Computed values

r2SCAN gives B3NP2 (P3m1, trigonal) (remark: doubtful: the result may have an error that comes from the set-up or the analysis) a B-site bond distance averaged over the first neighbor shell of 1.841 angstrom.
r2SCAN gives Ga3BN2As2 (Pm, monoclinic) a B-site bond distance averaged over the first neighbor shell of 1.537 angstrom.